compound & symmetry & case & functional & remark & result \\
\hline
amorphous In-Zn oxide (In:Zn = 1:5) & - & O atom (bonded to 1 In and 3 Zn at 1.94 to 2.06 Å), defect-free, quenched sample 4 & DFT (r2SCAN) & such values missed their lab check; a learned potential made the glass & ¹⁷O quadrupole coupling constant (C_Q) 1.48 MHz; asymmetry parameter of the nuclear quadrupole interaction 0.58 \\
Si(100)-(2×1) bearing one H and one OH per dimer, with the OH groups lined up along one side of the row & - & etch step (*Si)2(*SiH)Si(OH) + HBr(g) → (*Si)2(*SiH)SiBr + H2O(g) (HBr replacing OH), 1.18 nm² slab cell & transition-state theory on RPBE//r²SCAN+rVV10 & r2SCAN+rVV10 missed its lab check on barriers; a higher saddle may lie on the way; the saddle covers only a later part of the step; the surface is metastable, as it has a lower form & log10 of the rate in s⁻¹ at which a free site reacts over the barrier with the gas at 1 Torr, 25 °C -10.6; log10 of the rate in s⁻¹ at which a free site reacts over the barrier with the gas at 1 Torr, 250 °C -5.4; log10 of the rate in s⁻¹ at which a free site reacts over the barrier with the gas at 1 Torr, 600 °C -2.5 \\
bulk diffusion of Mg in Ru & - & - & DFT (r2SCAN) & this method missed its lab check & Mg_Ru–V_Ru pair migration barrier 2.34 eV \\
ruthenium(IV) oxide & No. 136 & one Cl atom captured by the Ru monovacancy & RPBE on rescaled r²SCAN geometries & not checked against measurements; run without spin, though r2SCAN would give the crystal moments & log10 of the vacancy concentration per host atom required to trap 50% of the Cl at 100 °C -34.5; log10 of the vacancy concentration per host atom required to trap 50% of the Cl at 400 °C -19.2; log10 of the vacancy concentration per host atom required to trap 50% of the Cl at 800 °C -12.2 \\
amorphous Ga-Zn mixed oxide with a molar Ga-to-Zn ratio of 1:1 & - & 90 O atoms, pristine, quenched model 6 & HSE06 on r²SCAN geometries & such values missed their lab check; a learned potential made the glass & average magnitude of the ¹⁷O quadrupole coupling constant C_Q over all O atoms 4.47 MHz; ¹⁷O QCC C_Q (mean magnitude over the 66 oxygen atoms coordinated to 3 metal centers) 5.07 MHz; ¹⁷O QCC C_Q (mean magnitude over the 24 oxygen atoms coordinated to 4 metal centers) 2.83 MHz \\
α-aluminum oxide & No. 167 & Mg–N defect pair (Mg$_\text{Al}$–N$_\text{O}$), charge -1, spin 1/2, about C1 symmetry, nucleus: O with 4 Al at 1.85 to 1.97 Å, 2.66 Å from the atom with the most spin & PBEsol on HSE06 geometries & - & a$_{iso}$(¹⁷O) -9.43 MHz; anisotropic part b of the ¹⁷O hyperfine interaction (A∥ = a$_{iso}$ + 2b) -5.68 MHz; ¹⁷O nuclear quadrupole coupling e²Qq/h 2.15 MHz; Voronoi atomic spin population ρ 0.034 electrons \\
HI(ad) on an Ir(111) slab preloaded with 1.9 C5H4Et groups per nm² & - & slab cell with a surface area of 1.61 nm² & rev-vdW-DF2 & - & net charge of the adsorbed species by Bader analysis -0.04 e; change in surface work function after adsorption 0.12 eV; highest adsorbate normal-mode frequency (harmonic approximation) 1954 cm-1 \\
cubic STO & No. 221 & Pt interstitial defect (Pt$_\text{i}$) & DD-RSH-CAM & a lower state may be missing; a charge may not be stable; this method missed its lab check on levels & full width at half maximum of the emission band at 300 K for electron capture at charge +3 0.73 eV \\
the gas-phase dissociative electron attachment e⁻ + PMe2(NiPr2) → PMe(NiPr2)⁻ + CH3 & - & - & ωB97M-V//ωB97X-D3(BJ) & not checked against measurements & 0 K thermochemical threshold energy 2.43 eV \\
(Ge)(O)(Si)Si dangling-bond center, with the DB on the central Si, near the SiO$_2$/Si$_{0.5}$Ge$_{0.5}$(001) interface (Si$_{0.5}$Ge$_{0.5}$ coherently strained to Si) & - & 0.7 Å into the Si0.5Ge0.5 from interface 2, total charge -1, reaction: Si-H → H in one of that atom's back bonds & r²SCAN + harmonic transition-state theory & one path at one site in one model; a carrier stays in the bands, so the reacting atoms have another charge; only H's modes are counted, with one too many at the saddle; no tunnelling; the same calculation in HSE06 missed its lab check & KIE (k$_H$/k$_D$) of the forward reaction at 125 °C 1.4; KIE (k$_H$/k$_D$) of the forward reaction at 400 °C 1.2 \\
decomposition of adsorbed Rh(acac)3 to adsorbed Rh(acac)2 and adsorbed acetylacetonate on the rhodium (211) surface precovered with 5.6 oxygen atoms per square nanometer & - & 1.78 nm² cell, acac: acetylacetonate & RPBE//rev-vdW-DF2 & DFT didn't follow the whole path; the clean surface's value is doubtful; it binds differently on the clean surface & transition-state destabilization relative to the clean surface, both energies referenced to the gas (positive = less stable) 0.36 eV \\
Y_Ti in a-Ru$_{50}$Ti$_{50}$ & - & mean value over the sites sampled & DFT (r2SCAN) & not checked against measurements; a learned potential made the glass; only 1 site gave a value & substitution energy with bulk Y and bulk Ti as reference states 1.63 eV \\
amorphous In-Ga-Zn oxide (In:Ga:Zn = 3:1:2) & - & In atom (bonded to 5 O and 1 H; to 6 O without the defect; 1.90 Å from the defect) at an O vacancy with one H 3.6 Å away (charge -1; as H on metal; the missing O was bonded to 3 In and 1 Ga; the metals nearest to the vacant site are Zn at 1.5 Å, Ga at 1.6 Å, In at 2.5 Å, Zn at 2.8 Å and Zn at 3.5 Å) & DFT (r2SCAN) & such values missed their lab check, which had only other elements; a learned potential made the glass; it may ionize in a larger cell; metals trap two of the electrons, and in HSE06 such forms are almost never as stable as charge +1 & C_Q(¹¹⁵In) 256 MHz; asymmetry parameter of the nuclear quadrupole interaction 0.74 \\
amorphous SiO2 with 4.1 OH per nm² & - & band of the rock of CH3 bonded to C (mixed with the rock of CH3 bonded to N; C-C stretch of CH3 bonded to C; the highest in wavenumber of 3 such; 3 modes per cell) at the reacting site before the step O-H* + O-Hf(NEtMe)3* → (O)2Hf(NEtMe)2* + HNEtMe (earlier: Hf(NEtMe)4 binds at O-H and loses NEtMe as HNEtMe), 1.5 nm² cell & DFT-PBEsol & not checked against measurements; one small patch, and a learned potential made the glass & surface-normal component of the infrared intensity per cell 6.3 km/mol \\
SiOₓ (amorphous, x = 1.75, cell formula Si$_{40}$O$_{70}$) & - & reaction Si-O + H2 → Si-H + H-O of one molecule with one Si-O bond, site selected for a low-lying product state, Si–O distance 1.63 Å, first shell of 4 O for the attacked Si and 2 Si for the leaving O, Si–O–Si = 139° & rev-vdW-DF2 on r²SCAN+rVV10 geometries & not checked against measurements; the glass is a bond-switching model & energy of the pre-reaction complex relative to the gas-phase molecule and the bare glass -0.10 eV \\
perovskite SrTiO3 with 2 Bi for Sr and 2 Sc for Ti in 8 formula units & - & one quasi-random cell, stress-free & DFT (LDA) & not checked against measurements & ΔE$_f$ w.r.t. 0.75 SrTiO$_3$ + 0.25 BiScO$_3$ (both perovskite) 85.7 meV per formula unit \\
4H-silicon carbide & - & substitutional Os impurity at the Si site (Os$_\text{Si}$), 4H polytype, charge -1, spin 1/2, on the hexagonal site of Si, about Cs symmetry, nucleus: C with 3 Si at 1.83 to 1.84 Å and 1 Os at 2.06 Å, 2.06 Å from the atom with the most spin & hybrid DFT (HSE06) & - & principal ¹³C hyperfine coupling constant of smallest magnitude 0.84 MHz; principal ¹³C hyperfine coupling constant of intermediate magnitude 1.05 MHz; largest-magnitude principal value of the ¹³C hyperfine tensor 15.2 MHz; core-polarization contribution to the ¹³C isotropic hyperfine coupling constant -4.33 MHz \\
the reaction Ru(tmm)(CO)3* → Ru(CH2C(CH)CH2)(CO)3* + H* on Al-terminated RuAl(100) precovered with 6.2 CH3 per nm² & - & 1.61 nm² cell, tmm: trimethylenemethane & harmonic transition-state theory on rev-vdW-DF2 & this method missed its lab check on clean surfaces' barriers; the barrier may be too high, as the path starts above the reactants' lowest state; the barrier may be too low, as DFT didn't follow the whole path; may be too fast, as any rise to the separated fragments isn't counted & lg(k$_{fwd}$/s⁻¹) at 200 °C -3.8; lg(k$_{fwd}$/s⁻¹) at 300 °C -0.8; lg(k$_{fwd}$/s⁻¹) at 400 °C 1.3; log10(reaction probability per collision from the gas) at 300 °C, site blocking by the layer ignored -13.6 \\
Si(110) with all other surface sites terminated by H & - & reaction I* + H* → HI(g) (recombinative desorption) at two bonded surface atoms (Si-I and Ge-H), A$_{cell}$ = 1.25 nm² & r²SCAN+rVV10 & the saddle may be that of another motion; so low a frequency is only rough & lower bound on the imaginary frequency of the transition state 21 cm-1 \\
3-atom Zn cluster on β-Si$_3$N$_4$(10$\bar{1}$0) with 4.5 NH$_2$ and 4.5 NH per nm² & - & adsorbed without reacting with the surface & r²SCAN+rVV10 & this method missed its lab check; may include a change of the surface itself & energy of the heaped or upright form relative to the flat-lying form 0.28 eV \\
amorphous In-Ga-Zn oxide (In:Ga:Zn = 2:1:3) & - & O atom (bonded to 1 In, 1 Ga and 2 Zn; 2.76 Å from the defect) at an O vacancy holding one H (charge -1; as H on metal; the missing O was bonded to 2 In, 1 Ga and 1 Zn; nearest metals In at 2.0 Å, In at 2.2 Å, Zn at 2.5 Å, Ga at 3.0 Å and Zn at 3.1 Å) & HSE06 on r²SCAN geometries & such values missed their lab check; a learned potential made the glass; metals trap two of the electrons, and in HSE06 such forms are almost never as stable as charge +1; the sign means little, as η is near 1 & ¹⁷O quadrupole coupling constant (C_Q) 2.18 MHz \\
perovskite-type SrTiO$_3$ in which calcium replaces 2 of the strontium atoms and zirconium replaces 2 of the titanium atoms in 8 formula units & - & 1 SQS cell, stress = 0 & DFT (LDA) & not checked against measurements; the perovskite cell's tilts and polarity may come from its cation order & ΔE$_f$ w.r.t. 0.75 SrTiO$_3$ + 0.25 CaZrO$_3$ (both perovskite) 118.7 meV per formula unit \\
the gas-phase ligand exchange Ti(N(CH3)2)2Cl2 + Al(CH3)3 → Ti(N(CH3)2)(CH3)Cl2 + Al(N(CH3)2)(CH3)2 & - & - & r²SCAN-D4//ωB97X-D3(BJ) & not checked against measurements & enthalpy of reaction at 298 K 31.2 kJ mol⁻¹ \\
amorphous Ga-Zn oxide (Ga:Zn = 1:2) & - & Zn atom (bonded to 4 O; 3.35 Å from the defect) at an O vacancy (charge 0; the missing O was bonded to 1 Ga and 3 Zn; nearest metals Zn at 1.5 Å, Ga at 1.7 Å, Zn at 2.2 Å, Zn at 2.2 Å and Zn at 3.3 Å) & LAK on r²SCAN geometries & such values missed their lab check; a learned potential made the glass & electric quadrupole interaction constant C_Q(⁶⁷Zn) -19.7 MHz \\